First-principles data

Compound & Symmetry & System & Theory & Remark & Result & measured \\
\hline
ZnCoBa$_2$N & #123 & - & PBEsol+DMFT & - & maximum dynamically screened moment of a d shell in the paramagnetic state 0.313 μ_B; maximum instantaneous local moment of a d shell 1.507 μ_B; m*/m$_{band}$ 1.310 & - \\
SnPb$_4$Te$_5$ & #139 & - & r2SCAN+rVV10 & - & calculated E$_g$ (direct) 0.733 eV & Pb0.8Sn0.2Te (alloy, Fm-3m): band gap = 0.21 eV (300 K, p-type, near-surface region, from extrapolation of capacitance curve, electrolyte capacitance-voltage) \\
BaCsF$_3$ & #161 & - & PBEsol & - & calculated electronic band gap 5.78 eV & - \\
Mg2CdPt3Zn2 & Immm & - & r2SCAN & without LO-TO splitting & highest optical phonon frequency at Γ 278 cm-1 & - \\
CdKRbO$_2$ & #107 & - & r2SCAN & - & wavenumber of the lowest-lying optical phonon at the Brillouin zone centre (negative if imaginary) 62.83 cm-1; κ$_l$,avg (300 K) 1.728 W m-1 K-1; κ$_L$ perpendicular to c at room temperature 1.562 W m-1 K-1; lattice thermal conductivity in the c direction at room temperature 2.061 W m-1 K-1; κ$_l$,avg (300 K, no isotope scattering) 1.736 W m-1 K-1 & - \\
CuAlSTe & Cc & - & r2SCAN & - & a-axis length 8.002 angstrom; b 8.001 angstrom; cell length c 6.829 angstrom; D$_{calc}$ 4.624 g/cm³; average distance from each atom to its closest neighbor 2.371 angstrom; β (conventional cell) 124.7 ° & - \\
AcLa$_2$Na$_3$Te$_6$ & #12 & - & HSE06 & doubtful: it includes the strain energy of another functional's geometry & mixing energy relative to NaAcTe$_2$ and NaLaTe$_2$ in the R-3m structure 1.772 meV/atom & - \\
H$_2$HgNCl & #51 & -0.5% uniaxial strain along [010] & rVV10 & - & wavenumber of the lowest-lying optical phonon at the Brillouin zone centre (negative if imaginary) 42.62 cm-1 & - \\
Ti$_4$CSb$_2$N & #164 & - & r2SCAN & - & electronic density of states near the Fermi level (within about 0.2 eV) 0.563 states/eV per atom & - \\
NaYSTe & #160 & - & HSE06 & - & calculated electronic band gap 1.98 eV & - \\
SrMgMnPt2 & I-4m2 & - & BLYP & not the ground state & magnetic moment per atom 0.86 μB/atom & - \\
SnLiF$_3$ & #160 & - & PET-MAD-S 1.6 (machine-learned potential) & - & E$_f$ -2.71 eV atom⁻¹ & - \\
Mo$_2$WTaN$_4$ & #164 & - & r2SCAN & - & V/N 10.2 Å^3/atom & - \\
Sn$_2$Pb$_3$S$_4$Se & #160 & -1.6% biaxial strain in the (0001) plane & r2SCAN & - & a-axis length 4.135 angstrom; D$_{calc}$ 6.837 g/cm³; average distance from each atom to its closest neighbor 2.937 angstrom; d$_{min}$(S–first shell) 2.900 angstrom; maximum distance from S to its first-shell neighbors 2.976 angstrom; lattice strain perpendicular to the (0001) planes 1.784 % & - \\
B$_4$PAs$_2$Sb & #160 & +1% biaxial strain in the (11-20) plane, other dimensions held & HSE06 & - & calculated E$_g$ (direct) 2.376 eV; strain energy E$_s$ 3.223 meV/atom; mean biaxial stress (tension positive) 3.579 GPa & - \\
copper germanium sulfide (Cu$_2$GeS$_3$) & #157 & - & PBEsol & - & V/N 18.1 Å^3/atom & - \\